DFT results

With r2SCAN, we obtain for an O atom (bonded to 2 In, 1 Ga and 1 Zn; 3.24 Å from the defect) at an O vacancy (charge 0; the missing O was bonded to 2 In and 2 Zn; nearest metals Zn at 1.5 Å, Zn at 1.9 Å, In at 1.9 Å, In at 2.4 Å and Ga at 3.5 Å) in amorphous InGaZnO4 (cooled at 270 K/ps) (remark: such values missed their lab check; a learned potential made the glass; the sign means little, as η is near 1) a C_Q (e²qQ/h) of ¹⁷O of -1.74 MHz and an EFG tensor asymmetry of 0.93.